Computed values

We ran optB88-vdW on ilmenite-type LiNbO3 (space group R-3) (remark: doubtful: it includes the strain energy of another functional's geometry) and found that its formation energy is -2.84 eV per atom. Measurements on LiNbO3 (R3c) find a formation enthalpy of -1338 kJ/mol, or -2.774 eV/atom.